Computed values

formula, space group, case, theory, remark, result
interstitial Co in amorphous Y2Si2O7, -, "defect charge +3, energetically preferred site of each cell, arithmetic mean over cells", r2SCAN, a learned potential made the glass, Bader charge of Co 1.56 e; net spin moment 3 μB
cubic Cu2O, "Pn-3m, #224", "H interstitial (H_i), charge +1, Cs symmetry, local vibrational mode: the highest of 6 found about its light atoms, mainly a stretch of O-H", PBEsol at r²SCAN's lattice, the structure may be metastable in r2SCAN, harmonic wavenumber 3309 cm-1
low quartz (SiO2), -, "defect pair of Mg on the Si site and F on the O site (Mg_Si–F_O), ground-state configuration in each charge state", HSE06, its two charges lie on unlike sites or axes; not checked against measurements, transition level above valence band (0/-1) 1.93 eV; pressure coefficient of the transition level's height above the valence band (0/-1) 9 meV/GPa; pressure coefficient of the transition level's depth below the conduction band (0/-1) 96 meV/GPa
gaseous TiCp(OH), -, name: (cyclopentadienyl)(hydroxo)titanium, binary-encounter-Bethe (BEB) theory on G0W0 levels//ωB97X-D3(BJ), not checked against measurements, "electron-impact ionization rate coefficient (Maxwellian electrons, kT = 2 eV) 1.2e-15 m³/s; electron-impact ionization rate coefficient (Maxwellian electrons, kT = 3 eV) 6.6e-15 m³/s; electron-impact ionization rate coefficient (Maxwellian electrons, kT = 5 eV) 3.3e-14 m³/s; electron-impact ionization rate coefficient (Maxwellian electrons, kT = 10 eV) 1.4e-13 m³/s"